[r2SCAN+rVV10] Co6BSi2 (space group P-62m): density of states within about 0.4 eV of the Fermi energy = 0.731 states/eV per atom, electron spin polarization in an energy window around EF = -62.40 %, maximum site-projected spin moment = 1.300 μB